compound & symmetry & method & volume [Å3/atom] \\
\hline
Pt₃Pd₅V₄ & C2 & GGA-PBEsol & 14.0 \\